First-principles data

Compound  Space group  Theory  Energy relative to the composition-weighted average of Ge2N2O and Si2N2O in their Cmc21 forms [meV per atom]
monoclinic SiGeN2O  Cc  SevenNet-0 (machine-learned potential)  0.723
triclinic Si3GeN4O2  P1  DFT-PBE  2.665
triclinic SiGe3N4O2  P1  DFT-r2SCAN  1.954